First-principles data

NaLiCdSnTe4 in I-4 was studied in rVV10, where its energy of formation equals -0.51 eV per atom.